Formula; Symmetry; Case; Theory; Result
Pb₃Ge₂SSe₄; R3m; -; DFT-r2SCAN; "density 7.020 g/cm³; mean distance to the nearest neighbour 2.840 Å; lattice constant a 4.156 Å; lattice constant c 52.89 Å; mean distance from the Ge site to its 6 nearest neighbours 2.864 Å"
yttrium carbide YC; F-43m; -; DFT-r2SCAN; "density 4.141 g/cm³; mean distance to the nearest neighbour 2.360 Å; lattice constant a 5.450 Å; shortest distance from Y to another atom 2.360 Å"
barium praseodymium ruthenium oxide Ba₂PrRuO₆; P4/mmm; P4/mmm configuration, 67% heteroatomic pairs; DFT-PBEsol; "density 6.999 g/cm³; mean distance to the nearest neighbour 2.204 Å"
In7GaAs4Bi4; Pm; -; DFT-r2SCAN; "density 6.412 g/cm³; mean distance to the nearest neighbour 2.701 Å; lattice constant a 7.807 Å; lattice constant b 4.505 Å; lattice constant c 15.02 Å; β of the conventional cell 100.0 °"